Computed values

With r2SCAN+rVV10, we obtain for the reaction O-H* + AlMe2Cl → O-AlMeCl* + CH4 (first ligand exchange) on α-cristobalite SiO<sub>2</sub>(101) with 4.9 single Si-OH groups per nm² (1.63 nm² cell) a length of the new Al-O bond in the product of 1.73 Å.